Calculated properties

Re adatom on free-standing graphene with a F-passivated six-atom pore (one ring missing), one F on each of the 6 rim atoms by rev-vdW-DF2 on r2SCAN+rVV10 geometries (remark: not checked against measurements; a trap on the path costs more to leave) → cross-layer diffusion barrier starting at the landing site 1.02 eV
amorphous Zr4Al3, melt-quenched by PBEsol (remark: a learned potential made the glass) → electronic density of states at the Fermi energy 0.83 states/(eV atom), energy above the P6/mmm crystal 0.219 eV/atom
Ti(CH3)Cl(ads) → Ti(CH3)(ads) + Cl(ads) on Al-terminated Al3Ti(110) by r2SCAN+rVV10//rev-vdW-DF2 (remark: the same calculation in rev-vdW-DF2 missed its lab check; the program warned about an electronic state) → activation barrier relative to the adsorbed reactant 1.02 eV
amorphous Ta36Si14N50 with one added Mo atom, inserted into the largest voids, then relaxed, average over sites by r2SCAN (remark: a learned potential made the glass) → Bader charge of Mo at its equilibrium site 0.78 e, volume of the Bader basin of Mo at its resting site 14.9 Å³, magnetic moment of Mo at its equilibrium site 0.1 μB, distance from Mo to its nearest neighbor at rest 2.11 angstrom
4H-silicon carbide, B dopant on a C site (BC), 4H polytype, charge +1, spin 1, on the quasi-cubic site of C, about Cs symmetry, nucleus: Si with 3 C at 1.88 to 1.89 Å and 1 B at 1.93 Å, 1.93 Å from the atom with the most spin by HSE06 (remark: the ground state is unsure; the isotropic part lacks core polarization) → A_iso(²⁹Si) 18.2 MHz, anisotropic ²⁹Si hyperfine constant b (A∥ = a + 2b) 0.37 MHz
dissociative ionization of gaseous Ga(CF3)3 by electron impact to give Ga(CF3)2 + CF3⁺ + 2 e⁻ by PBE0-D3(BJ)//ωB97X-D3(BJ) (remark: not checked against measurements) → E_th (thermochemical, 0 K) 11.85 eV
bare TiN(100) surface, N atom (bonded to 2 H, and to Ti of the surface) of intact adsorbed NH2, adsorbate coverage of 0.86 per nm² by r2SCAN ΔSCF on r2SCAN+rVV10 geometries (remark: its lab check passed, but had no case like this; the hole is probably overscreened in this small cell) → E_B(N 1s) (E_F = 0, calibrated to one experimental line) 397.68 eV, N 1s CLS relative to the substrate component 0.46 eV, final-state relaxation term in BE(N 1s) − BE(substrate N 1s) 1.33 eV
wurtzite AlN (P63mc), Ge on Al's site next to a vacancy of Al, in its lowest form at each charge by HSE06 (remark: not checked against measurements) → thermodynamic transition level ε(0/-1) relative to the valence band maximum at a hydrostatic volumetric strain of -1.5% 1.993 eV, thermodynamic transition level ε(0/-1) relative to the valence band maximum at a hydrostatic volumetric strain of +1.5% 1.989 eV, Fermi level above E_V at which the stable charge state changes between 0 and -1, with -2% biaxial strain in the (001) plane 2.283 eV, Fermi level above E_V at which the stable charge state changes between 0 and -1, with +2% biaxial strain in the (001) plane 1.703 eV, thermodynamic transition level (0/-1) relative to the valence band maximum, uniaxial stress along [100] giving -1% strain, energetically preferred orientation 2.066 eV, thermodynamic transition level (0/-1) relative to the valence band maximum, uniaxial stress along [100] giving +1% strain, energetically preferred orientation 1.955 eV
near-interface Ge dangling bond (back bonds: 2 Ge, 1 O) in Al2O3 on Ge(001), 0.9 Å into the Ge from interface 1, the upper (001) face of Ge against Al2O3, total charge 0, reaction: Ge• + H2 → Ge-H + H by HISS (remark: one path at one site in one model; the released atom ends up bonded, not free; not checked against measurements) → initial-state energy on the reaction path, measured from the bare neutral dangling bond and isolated H2 0.09 eV, energy at the top of the minimum-energy path relative to the unreacted neutral dangling bond and isolated H2 0.92 eV, ΔE of reaction, isolated reactants to isolated products 1.32 eV
O vacancy with 2 added F atoms near the amorphous Al2O3/amorphous InGaZnO4 interface, distance from interface 2 into the amorphous Al2O3: 5.1 Å by HSE06 (remark: one site in one model; shallow levels aren't counted) → thermodynamically stable charge state for all Fermi levels in the gap of amorphous InGaZnO4 0.00 e
monoclinic HfO2 (P21/c), Er on Hf's site by DD-RSH-CAM (remark: this method missed its lab check; 4f levels left out) → transition level ε(+1/−1) measured from the VBM 1.52 eV, transition level ε(+1/−1) measured down from the CBM 5.26 eV
SiH3SiH2SiH2 adsorbed on Si-terminated C54-TiSi2(111) by optB88-vdW//rev-vdW-DF2 (remark: the same calculation in rev-vdW-DF2 missed its lab check) → formation energy referenced to gas-phase SiH4 and H2 -0.60 eV